Computed values

compound & case & method & remark & O 1s XPS binding energy shift (initial-state approximation) referenced to the mean of all O sites in the defect-free film [eV] & O 1s BE shift (initial state only, same atom, defective minus pristine) [eV] \\
\hline
InGaZnO$_4$ quenched into the amorphous state at 3 K ps⁻¹ & O atom (bonded to 1 In and 2 Ga; 2.77 Å from the defect) at interstitial H (charge -1; as a hydroxyl; nearest metals Ga at 2.3 Å, Ga at 2.5 Å, In at 2.7 Å, In at 2.9 Å and Ga at 2.9 Å) & r2SCAN & not checked against measurements; a learned potential made the glass; it may ionize in a larger cell; metals trap two of the electrons, and in HSE06 such forms are almost never as stable as charge +1; includes a lasting rearrangement of the glass; without the cell's charged background, about 0.2 eV higher per unit of positive charge; with the core hole its sign may differ & 0.23 & -0.14 \\